Simulation summary

Ca3Pd2P4 (C2/m) by r²SCAN → unscreened plasma energy of free electrons 3.67 eV, least unscreened plasma energy over polarisations 1.80 eV, lowest plasmon 15.33 eV, sunlight absorbed by an opaque piece 59 %, daylight through a 10 nm film 42 %, width of hyperbolic range 0.58 eV